Compound & Space group & Case & Functional & Result \\
\hline
HfZrO$_{4}$ & P2$_{1}$, monoclinic & point defect $\mathrm{Rh_{Hf}}$, an ordered alloy & r2SCAN & d$_{min}$(Rh–O), q = -2 2.07 angstrom; distance of the Rh atom from the lattice site, charge -2 0.34 angstrom; d$_{min}$(Rh–O), q = -3 2.00 angstrom; distance of the Rh atom from the lattice site, charge -3 0.95 angstrom; d$_{min}$(Rh–O), q = -5 2.05 angstrom; distance of the Rh atom from the lattice site, charge -5 1.28 angstrom \\
wurtzite BeO & - & point defect $\mathrm{Rh_{Be}}$ & r2SCAN & d$_{min}$(Rh–O), q = -3 2.03 angstrom; distance of the Rh atom from the lattice site, charge -3 0.36 angstrom \\